Simulation summary

HSE06 (relaxed in HSE06) gives interstitial H in loosely packed, low-density amorphous InGaZnO4 (5.24 g/cm³) (168-atom sample no. 8, Fermi level at the conduction band minimum, against ½H2) (remark: a learned potential made the glass; not checked against measurements; includes a lasting rearrangement of the glass) a formation energy of a hydroxyl with two nearby trapped electrons at the most stable site in charge state -1 of 0.11 eV.